PBEsol ΔSCF on r²SCAN+rVV10 geometries predicts that a C atom (in C8H20N2Si; bonded to 3 H and C; C-C 1.52 Å; one of 3 alike) of reacted SiH2(NHtBu)2 (split into C8H21N2Si (on Ru) and H (on Ru)) on pristine Ru(0001) (adsorbed at a surface density of 0.63 × 10¹⁴ per cm²) (remark: its lab check passed, but had no case like this; other products may be lower) has a core-level C 1s binding energy (from the Fermi level, calibrated to one measured line) of 284.35 eV.
HSE06 on r²SCAN geometries predicts that the non-dissociated 60° dislocation in ZnSe (space group #216) (Burgers vector 1/2⟨110⟩, line along ⟨110⟩, glide plane (111), core structure: glide set, with a 5/7 ring and a single period, dipole array with cores 20 Å apart) (remark: the same calculation in r2SCAN missed its lab check; depends a little on where the elastic correction puts the line; the structures' cores lie at unlike spacings) has a core energy above that of the lowest structure in r2SCAN (mean of the Se and Zn cores) of 0.130 eV/Å.
ωB97M-V//ωB97X-D3(BJ) gives the gas-phase dissociative ionization e⁻ + MoSF → MoF⁺ + S + 2 e⁻ (remark: not checked against measurements; unsure, as CCSD(T) disagrees) a thermochemical threshold energy at 0 K of 12.30 eV.
r²SCAN+rVV10 gives SiH3 adsorbed on a bare NiSi(010) slab, Pnma convention with the shortest lattice constant along b (intact molecule, surface coverage 0.89 nm^-2) (remark: the thin slab distorts; the surface is metastable, as it has a lower form; at best metastable, as a reacted form is lower in r2SCAN+rVV10) a deformation energy of the surface of 0.43 eV, a deformation energy of the adsorbate of 0.55 eV, an interaction energy of the deformed adsorbate and surface of -3.72 eV, a nonlocal dispersion term of the adsorption energy of -0.22 eV, a zero-point energy change on adsorption of 0.09 eV and a highest harmonic wavenumber of the adsorbate of 2171 cm-1.
HSE06 on r²SCAN geometries predicts that an In atom (bonded to 4 O; to 5 O without the defect; 3.48 Å from the defect) at interstitial H (charge +1; as a hydroxyl; nearest metals Zn at 2.6 Å, In at 2.7 Å, In at 2.8 Å, Ga at 3.2 Å and Ga at 3.2 Å) in amorphous InGaZnO4 with a low mass density of 5.53 g cm⁻³ (remark: such values missed their lab check, which had only other elements; a learned potential made the glass; includes a lasting rearrangement of the glass) has a quadrupole coupling C_Q of ¹¹⁵In of -301 MHz.
HSE06 ΔSCF on r²SCAN+rVV10 geometries predicts that a C atom (bonded to 2 H, N and C; C-N 1.50 Å, C-C 1.52 Å) of intact adsorbed Hf(NEtMe)4 on amorphous SiO2 with 4.1 OH per nm² (coverage 0.69 per nm²) (remark: its lab check passed, but had no case like this; one small patch, and a learned potential made the glass; the surface is metastable, as it has a lower form; at best metastable, as a reacted form is lower) has a core-level C 1s binding energy (from the vacuum level of the adsorbate-free surface, calibrated to one measured line) of 291.53 eV.
ωB97M-V//ωB97X-D3(BJ) gives the electron-induced loss of a singly charged fluorine cation from gas-phase TiF2(OH) leaving neutral TiF(OH) and 2 free electrons (remark: not checked against measurements) a thermochemical threshold energy at 0 K of 23.75 eV.
PBE0-D3(BJ)//ωB97X-D3(BJ) gives gaseous O2CH (name: the neutral radical of the formato ligand) (remark: this method's mean absolute error is over its lab check's limit) an adiabatic electron affinity of 3.33 eV.
DD-PBE0 on HSE06 geometries predicts that the As-Zn pair (AsSi–ZnSi) in diamond cubic Si (charge 0, spin 1/2, about Cs symmetry, nucleus: As with 3 Si at 2.39 Å and 1 Zn at 2.45 Å, part of the defect, 3.93 Å from the atom with the most spin) (remark: the isotropic part lacks core polarization) has an isotropic ⁷⁵As hyperfine coupling a of -16.3 MHz and an axial ⁷⁵As hyperfine coupling b (A∥ = a + 2b) of 2.30 MHz.
rev-vdW-DF2//r²SCAN+rVV10 gives HF adsorbed on hydroxylated monoclinic HfO2(-111), with 2.3 terminal OH and 2.3 bridging OH per nm² (coverage 0.76 per nm², reacted: split into F (on Hf) and H (on O), 1 F-H bond opened) (remark: not checked against measurements; other products may be lower) a reactive adsorption energy from the gas (negative if exothermic) of -1.64 eV.
RPBE//rev-vdW-DF2 gives the reaction Rh(acac)(cod)* + O* → Rh(acac)* + cyclo[CH(O)CH2CH2CHCHCH2CH2CH]* on Rh(111) (acac: acetylacetonate, cod: 1,5-cyclooctadiene) (remark: this method puts whole depositions too far uphill) a reaction energy (each species adsorbed separately) of 1.33 eV.
PBEsol on rescaled r²SCAN geometries predicts that a free-standing (111) nanofilm (thickness 1.77 nm) of RuSi (space group #221) (21 atomic layers thick, Si-terminated top and bottom, current in the [1-21] direction at 300 K) (remark: not checked against measurements) has a ballistic conductance per width (Fermi level shifted by -0.2 eV) of 12.0 G₀/nm, a ballistic conductance per width (Fermi level shifted by -0.1 eV) of 11.1 G₀/nm, a ballistic conductance per width (Fermi level shifted by +0.1 eV) of 10.1 G₀/nm and a ballistic conductance per width (Fermi level shifted by +0.2 eV) of 8.63 G₀/nm.
LAK on r²SCAN geometries gives InGaZnO4:Lu (R3m) at a doping concentration of 7.7×10²⁰ cm⁻³ (6.25% of Zn replaced) (crystalline, Ga and Zn in distinct layers, ordered neutral dopants, lattice constants fixed at pristine r2SCAN values, SOC neglected) (remark: not checked against measurements) a theoretical band gap of the undoped host of 1.978 eV.
BEEF-vdW on rescaled rev-vdW-DF2 geometries gives an interstitial H atom beneath the W(110) surface (areal hydrogen concentration 1.8 nm⁻², lowest-energy configuration with the atom in the first 2.15 Å below the surface) (remark: the same calculation in rev-vdW-DF2 missed its lab check on pure metals) an absorption energy (H taken from gaseous ½ H2, negative if exothermic) of 1.17 eV and an energy relative to H on the surface of 1.77 eV.
rev-vdW-DF2 gives H2 on p(2×1)-O/Mo(110), 0.5 ML O in threefold hollows (intact molecule, surface coverage 0.89 nm^-2) a shortest bond from adsorbate H to surface Mo of 1.96 Å.
RPBE + transition-state theory with r²SCAN vibrations predicts that copper-on-aluminum-site plus aluminum monovacancy pair in CuAl (space group #12) (cell_angle_beta 125) (remark: the same calculation in r2SCAN missed its lab check on diffusion in compounds; its lowest form is Cu vacancy plus 2 × Cu on Al's site; a lower path may exist) has a log10 of the defect's own diffusion coefficient in cm²/s at 300 °C (along a) of -12.1.
r²SCAN+rVV10 gives trichloro(propyl)silane adsorbed on bare TiN(100) (1.16 nm² cell) a shortest distance from the molecule's Si to the surface's N of 1.72 Å, a shortest distance from the molecule's Cl to the surface's Ti of 2.50 Å, an elongation of the molecule's most stretched Si-Cl bond on adsorption of 17 % and a net Bader charge of the adsorbed molecule of -0.04 e.
transition-state theory on ωB97M-V//r²SCAN+rVV10 gives the reaction [C4H10N]* + MoO2Cl2 → Cl* + [C4H10N]MoO2Cl* at a full inhibitor layer of butylamine (bound by BuNH2 + OH* → C4H10N* + H2O; 3.6 per nm²), less one molecule per cell, on amorphous Al2O3 with 7.2 OH/nm² (1.11 nm² supercell, gas pressure 10 Pa) (remark: not checked against measurements; an unconfirmed saddle; one patch of a glass that a learned potential made; other bonds change too; the slab has a lower form; with estimated vibrations) a log10 of the rate constant of the reaction from the adsorbed state in s⁻¹ (400 °C) of 2.9.
HISS predicts that O interstitial in amorphous In-Ga-Zn-O (In:Ga:Zn = 4:1:1) (at a site where it rests at charge 0 as a peroxide ion, with O bonded to Zn at 2.08 Å, In at 2.16 Å, and O bonded to In at 2.18 Å, In at 2.31 Å, Zn at 2.36 Å) (remark: a learned potential made the glass; not checked against measurements, and a related check on crystals missed; one site in one model) has a transition level below conduction band (0/-2) of 0.87 eV and a transition level above valence band (0/-2) of 2.22 eV.
r²SCAN+rVV10//rev-vdW-DF2 gives the (1 0 0) face of TiSi (space group #62) (outer planes as cut: Si/Ti/Ti/Si at depths of 0.0/0.9/1.8/2.7 Å, axes: 6.5 × 3.6 × 5.0 Å) (remark: not checked against measurements) a surface energy of 3.00 J/m2.
ωB97M(2)//PBE0-D3(BJ) predicts that the gas-phase reaction Ir(hfac)(cod) + H2 → IrH(cod) + Hhfac (cod: 1,5-cyclooctadiene, hfac: hexafluoroacetylacetonato) (remark: not checked against measurements; the saddle lies below the separated products; oxidative addition wasn't searched) has an activation enthalpy at 298 K (one step, from separated reactants) of 108.6 kJ/mol.
ωB97M-V/SMD//B3LYP-D4 predicts that the third transition state in the aqueous cleavage of the Si-O bond of SiF3-OSO2OH (a cluster model of SiO2 in sulfuric acid) by F⁻ (3 further explicit waters, etchant at 1 mol/L, associative path; at this point: 2 H transfers) has a Si-O Wiberg bond order (bond to the leaving group) of 0.43, an intrinsic atomic orbital charge on the central Si of 1.98 e and an intrinsic atomic orbital charge on the leaving O of -0.94 e.
HSE06 on r²SCAN geometries predicts that β-Ga2O3 (C2/m) with 8.33% Ta occupancy of the Ga sublattice (N_Ta = 3.2×10²¹ cm⁻³) (r2SCAN cell dimensions of the dopant-free crystal, periodic neutral dopants on 6-coordinate sites with O ligands, spin-orbit effects excluded) (remark: not checked against measurements; dopant states pin the Fermi level, so the carrier count is an estimate) has a share of the conduction band edge on Ta of 14 % and a spin splitting of the conduction band edge (minority minus majority) of -0.110 eV.
ωB97M-V//ωB97X-D3(BJ) predicts that the gas-phase dissociative ionization e⁻ + GaBr3(NHMe2) → GaBr2(NHMe2)⁺ + Br + 2 e⁻ (remark: not checked against measurements) has a thermochemical threshold energy at 0 K of 10.09 eV.